Computed values

We ran r²SCAN+rVV10 on Cs₂LaNpSe₄ (#164) and found that its absolute difference between majority- and minority-spin VBM energies is 1.89 eV and its energy separation between the spin-up and spin-down conduction band minima is 0.15 eV.